First-principles data

formula	symmetry	functional	result
Ti₃Bi₄O₁₂	Aea2	HSE06	net magnetic moment 0.0 μB/atom
Hg9Po4Se5	I-4m2	r2SCAN with spin-orbit coupling	band gap by r2SCAN with spin-orbit coupling 0.04 eV